First-principles data

[rev-vdW-DF2] zinc-blende CuCl (F-43m) (remark: has imaginary modes): ΔE(Pa-3 − this structure) = 0.012 eV atom⁻¹, ΔE(P63mc − this structure) = 0.001 eV atom⁻¹